DFT (PBEsol) predicts that Al1 Ge2 O7 Sc1 (C2) has a volume per atom of 11.3 A^3/atom.
PET-OMAD-S (machine-learned potential) gives Zr2Hf4TaMoGe4 (I4mm) a stiffness matrix element C44 of 11.78 GPa, a VRH Poisson's ratio of 0.410, a polycrystalline longitudinal sound velocity of 3.863 km/s, an aggregate shear-wave velocity V$_{S}$ of 1.507 km/s and a Debye temperature from elastic constants of 192.9 K.
HSE06+D3 predicts that C$_{18}$H$_{14}$O$_{2}$Se$_{2}$ (P$\bar{1}$) ((001) plane strained biaxially by +3%) has a calculated smallest valence-to-conduction band gap at the same k-point of 1.714 eV, a strain energy E$_{s}$ of 0.369 meV atom⁻¹ and a mean biaxial stress (tension positive) of 0.290 GPa.
optPBE-vdW gives Co1 Ge2 Ni2 W1 (P4mm) (using the WPdNi$_{2}$Ge$_{2}$ cell parameters) a total magnetic moment per atom of 0.22 μB per atom.
PET-OMat-S+D3(BJ) (machine-learned potential) predicts that MgAgAlSe3 (Cm) has a volume per atom of 24.8 A^3/atom.
HSE06 hybrid DFT gives ErMg2La (Fm-3m) a largest local magnetic moment (spin contribution) of 3.012 μB.
r2SCAN meta-GGA predicts that As3 Cs1 Mg2 Pb2 (Pmmm) has a volume per atom of 31.6 A^3/atom.
r²SCAN+SOC predicts that Al3 La2 Pd4 Si1 (P$\bar{4}$m2) ((100) plane strained biaxially by +0.8%) has a volume per atom of 19.5 A^3/atom.
LAK gives Ni2 Si2 Ti1 W1 (P2$_{1}$/m) (remark: doubtful: it includes the strain energy of another functional's geometry) a formation enthalpy of -0.52 eV/atom.
r²SCAN+D3(BJ) predicts that rhombohedral sulfur ((0001) plane strained biaxially by +0.75%) has an orientationally averaged effective hole mass (harmonic average) of 2.344 m0, a strain energy E$_{s}$ of 0.189 meV atom⁻¹ and a mean biaxial stress (tension positive) of 0.266 GPa.
HSE06 hybrid DFT gives InN (indium nitride) (F$\bar{4}$3m) (at 10 gigapascals) a calculated E$_{g}$ of 0.76 eV. Experiment gives InN (zincblende, F-43m) at ambient pressure a band gap of 0.61 eV (direct).
DFT (PBEsol) gives Hg1 S4 Sn1 Tl2 (C2) a formation enthalpy of -0.32 eV/atom.
DFT (PBEsol) gives Al3 Ru1 (P6$_{3}$/mmc) a stiffness matrix element C33 of 298.4 GPa, a stiffness matrix element C44 of 61.00 GPa, a VRH Poisson's ratio of 0.280, a polycrystalline longitudinal sound velocity of 7.091 km/s, an aggregate shear-wave velocity V$_{S}$ of 3.921 km/s and a Debye temperature from elastic constants of 525.3 K.
HISS gives Ag1 Ni1 Y1 (Pmma) a DOS within ~0.2 eV of E$_{F}$ of 0.525 states/eV per atom.
PET-MAD-S 1.6 (machine-learned potential) predicts that Mo3 Nb2 Ti1 (Cmmm) ((010) plane strained biaxially by +0.75%) has a strain energy E$_{s}$ of 1.093 meV atom⁻¹ and a mean biaxial stress (tension positive) of 1.422 GPa.
HSE06 hybrid DFT gives Be1 Ge2 Hg1 P4 (Aem2) a volume per atom of 19.8 A^3/atom.